Computed values

4H-SiC, C–Ge defect pair (C_Si–Ge_Si), 4H polytype, charge 0, on the Si site with 4 C at 1.89 to 1.90 Å and the Si site with 4 C at 1.88 to 1.89 Å; DFT-r2SCAN; Bader charge on a single C atom at 1.0 Å from the defect centre -1.72 e; Bader charge on a single C atom at 1.5 Å from the defect centre 0.10 e; Bader charge on a single C atom at 2.2 Å from the defect centre -2.48 e; C Bader charge averaged over 2 atoms located 2.3 Å from the center of the defect -2.03 e; Si Bader charge averaged over 2 atoms located 2.6 Å from the center of the defect 2.74 e; mean net Bader charge of 2 carbon atoms located 3.1 Å from the center of the defect (algebraically lower of 2 site types there) -2.47 e